Computed values

- the gas-phase dissociative ionization e⁻ + SeMe(iPr) → SeMe⁺ + iPr + 2 e⁻: CCSD(T)//ωB97X-D3(BJ) (remark: not checked against measurements) thermodynamic energy threshold E_thr at 0 K 11.42 eV
- electron-impact cracking of AlH3(C2H4) gas to AlH2(C2H4)⁺ + H + 2e⁻: B2GP-PLYP-D3(BJ)//ωB97X-D3(BJ) (remark: not checked against measurements) thermodynamic energy threshold E_thr at 0 K 9.55 eV
- the gas-phase dissociative ionization e⁻ + MoF2Cl2 → MoFCl2 + F⁺ + 2 e⁻: CCSD(T)//ωB97X-D3(BJ) (remark: not checked against measurements) thermodynamic energy threshold E_thr at 0 K 21.87 eV
- the gas-phase dissociative ionization e⁻ + Pt(OH) → Pt + OH⁺ + 2 e⁻: ωB97M-V//ωB97X-D3(BJ) (remark: not checked against measurements; a ground state's spin is unsure) thermodynamic energy threshold E_thr at 0 K 15.90 eV
- gas-phase negative ion formation via e⁻ + WO2Br → WO2⁻ + Br: CCSD(T)//ωB97X-D3(BJ) (remark: not checked against measurements; some of this molecule's thresholds have a large triples correction; includes a large, rough spin-orbit shift; spin-contaminated) thermodynamic energy threshold E_thr at 0 K 2.05 eV
- gas-phase dissociative electron attachment e⁻ + PMe2(iPr) → PMe2 + iPr⁻: ωB97M-V//ωB97X-D3(BJ) (remark: not checked against measurements) thermodynamic energy threshold E_thr at 0 K 3.22 eV
- gas-phase ion-pair formation e⁻ + InMe(O2CH) → In(O2CH)⁺ + CH3⁻ + e⁻: PBE0-D3(BJ)//ωB97X-D3(BJ) (remark: not checked against measurements) thermodynamic energy threshold E_thr at 0 K 9.81 eV
- gas-phase dissociative ionization e⁻ + TiMeCl3 → TiMeCl2 + Cl⁺ + 2 e⁻: CCSD(T)//ωB97X-D3(BJ) (remark: not checked against measurements; some of this molecule's thresholds have a large triples correction) thermodynamic energy threshold E_thr at 0 K 17.24 eV
- electron-impact cracking of MgBr(OH) gas to MgBr⁺ + OH + 2e⁻: CCSD(T)//ωB97X-D3(BJ) (remark: not checked against measurements) thermodynamic energy threshold E_thr at 0 K 12.31 eV
- the gas-phase dissociative ionization e⁻ + ZnMe(OSiH3) → Zn(OSiH3) + CH3⁺ + 2 e⁻: r2SCAN-D4//ωB97X-D3(BJ) (remark: not checked against measurements) thermodynamic energy threshold E_thr at 0 K 13.24 eV
- the gas-phase ion-pair formation e⁻ + AlH3(NEtMe2) → AlH2(NEtMe2)⁺ + H⁻ + e⁻: B2GP-PLYP-D3(BJ)//ωB97X-D3(BJ) (remark: not checked against measurements) thermodynamic energy threshold E_thr at 0 K 8.16 eV
- formation of the Ir(PF3)4⁺/H⁻ ion pair in electron collisions with free IrH(PF3)4 molecules: PBE0-D3(BJ)//ωB97X-D3(BJ) (remark: not checked against measurements) thermodynamic energy threshold E_thr at 0 K 9.92 eV